Computed values

monoclinic PbSnGeTe$_3$ [Cm, no. 8]; r²SCAN+rVV10; lattice thermal conductivity along a at 300 K by the Boltzmann equation in r2SCAN: 0.74 W/(m K); lattice thermal conductivity along b at 300 K by the Boltzmann equation in r2SCAN: 1.10 W/(m K); lattice thermal conductivity along c at 300 K by the Boltzmann equation in r2SCAN: 0.90 W/(m K); free path beyond which half of the heat is carried at 300 K by the Boltzmann equation in r2SCAN: 8.4 nm; mean lattice thermal conductivity with one isotope of each element at 300 K by the Boltzmann equation in r2SCAN: 0.92 W/(m K); share of the heat-carrying phonons' scattering that is by four-phonon collisions at 300 K by the Boltzmann equation in r2SCAN: 13.7 %
trigonal Mg$_2$SiO$_4$ (dimagnesium silicate) [P$\bar{3}$m1, no. 164]; r2SCAN meta-GGA; lattice thermal conductivity along a at 300 K by the Boltzmann equation in r2SCAN: 6.38 W/(m K); lattice thermal conductivity along b at 300 K by the Boltzmann equation in r2SCAN: 6.38 W/(m K); lattice thermal conductivity along c at 300 K by the Boltzmann equation in r2SCAN: 14.95 W/(m K); free path beyond which half of the heat is carried at 300 K by the Boltzmann equation in r2SCAN: 17.5 nm; mean lattice thermal conductivity with one isotope of each element at 300 K by the Boltzmann equation in r2SCAN: 9.44 W/(m K); share of the heat-carrying phonons' scattering that is by four-phonon collisions at 300 K by the Boltzmann equation in r2SCAN: 6.8 % [experiment: Mg2SiO4 (Pnma): thermal conductivity 0.034 W/(cm K) (ceramic, 298 K, sintered, bulk density 2.8 g/cm3); Mg2SiO4 (forsterite, Pnma): thermal conductivity 5.1 W/(m K) (average value)]